Calculated properties

r2SCAN+rVV10 gives V2O5 (P1, #1) a density of 3.72 g/cm³, an energy above competing phases of 43 meV/atom and a cohesive energy of 5.91 eV/atom. When V2O5 (Pmmn) is measured, the density is 3.357 g/cm³ and the cohesive energy is 5.68 eV per atom (atomization enthalpy at 298 K, from measured heats, thermochemical cycle).

r2SCAN+U predicts that LiCaMg4Cr4Si5O20(AsO4) (C2, #5) has a density of 3.90 g/cm³.

r2SCAN+U gives BaLa2MnO5 (I4/mcm) a density of 6.45 g/cm³ and an energy above competing phases of 3 meV/atom.

r2SCAN+rVV10 predicts that Sr5O4 (R-3m, #166) has a density of 4.62 g/cm³, an energy above competing phases of 77 meV/atom, a cohesive energy of 4.97 eV/atom and a states at Fermi level of 0.26 per eV per atom.